Simulation summary

HSE06 on r2SCAN geometries run on SnO2:As (P42/mnm, 4.17% of the Sn sublattice, [As] = 1.1×10²¹ cm⁻³), periodically repeated neutral dopants, lattice constants fixed at the undoped r2SCAN values, no SOC (remark: not checked against measurements) finished: E_F − E_CBM of the pure host at equal electron concentration with a homogeneous compensating background charge = 1.356 eV
TASK on r2SCAN geometries run on ZnO (P63mc) with Lu on 6.25% of the Zn sites (2.6×10²¹ cm⁻³), periodic array of neutral dopants, at the undoped r2SCAN lattice, no spin-orbit coupling (remark: not checked against measurements) finished: electron Fermi energy referenced to the conduction band edge = 1.697 eV
HSE06 on r2SCAN geometries run on heavily silicon-doped GaN (P63mc, 2.78% of the gallium replaced, 1.2×10²¹ dopant atoms/cm³), periodically repeated neutral dopants, lattice constants fixed at the undoped r2SCAN values, no SOC (remark: not checked against measurements) finished: E_F − E_CBM of the pure host at equal electron concentration with a homogeneous compensating background charge = 1.370 eV
HSE06 on r2SCAN geometries run on Se-substituted InAs (F-43m, 3.12% Se occupancy on the As site, 5.6×10²⁰ cm⁻³), periodically arranged neutral impurities, cell dimensions from r2SCAN+rVV10 for the undoped crystal, no spin-orbit interaction (remark: not checked against measurements) finished: Fermi energy referenced to the CBM (RBA, dopant-free host, same electron density) = 1.359 eV, electronic density of states at E_F from the undoped band structure, rigidly filled with the same number of conduction electrons = 3e+21 per eV per cm³